Computed values

A C atom (in a molecule with no bond to the surface; bonded to O and Mo; one of 6 alike) of intact adsorbed Mo(CO)6 on amorphous SiO2 surface with OH at an areal density of 4.1 nm⁻² (adsorbed at a surface density of 0.69 × 10¹⁴ per cm²) was studied in PBEsol ΔSCF on r²SCAN+rVV10 geometries (remark: not checked against measurements; one small patch, and a learned potential made the glass; the surface is metastable, as it has a lower form), where its core-level C 1s binding-energy shift (relative to C bonded to O and Mo in gaseous hexacarbonylmolybdenum) equals -0.66 eV.